compound	symmetry	case	functional	result
LiZnSBr	No. 156	-	MN12-SX	theoretical min. direct gap 3.550 eV
cesium hexachloroantimonate	No. 148	-2.4% biaxial strain in the (0001) plane	DFT (r2SCAN)	theoretical min. direct gap 2.592 eV
Mg4Si3GeN8	No. 1	-	hybrid DFT (HSE06)	theoretical min. direct gap 5.510 eV
Be4Te3O	No. 215	-	DFT (r2SCAN)	theoretical min. direct gap 0.186 eV
Cs2SnHgCl6	No. 148	-	HSEsol	theoretical min. direct gap 2.196 eV; directional harmonic mean hole mass ⟨1/mh*⟩⁻¹ 0.447 m_e
Cu2InScO4	P2/m	-	BLYP	theoretical min. direct gap 1.501 eV
Sc3CuO6	P-1	+1.5% biaxial strain in the (010) plane	hybrid DFT (HSE06)	theoretical min. direct gap 2.371 eV
LuInS2	P63/mmc	-	LC-ωPBE	theoretical min. direct gap 6.434 eV
K2NaSbO4	No. 82	-	hybrid DFT (HSE06)	theoretical min. direct gap 4.480 eV
CsCl2	No. 139	-0.5% uniaxial strain along [100]	hybrid DFT (HSE06)	theoretical min. direct gap 3.369 eV
scandium(III) telluride	No. 15	-	hybrid DFT (HSE06)	theoretical min. direct gap 0.981 eV
InGaAl2O6	No. 160	-	hybrid DFT (HSE06)	theoretical min. direct gap 4.141 eV
LiCl2	No. 2	-	r2SCAN50	theoretical min. direct gap 7.425 eV
enargite-type copper thiophosphate	-	-0.5% biaxial strain in the (010) plane	B3PW91	theoretical min. direct gap 2.728 eV
ScI3	R-3	-	DD-RSH-CAM	theoretical min. direct gap 4.133 eV
RbSr2TaO5	Immm	-	evGW0@r2SCAN	theoretical min. direct gap 5.515 eV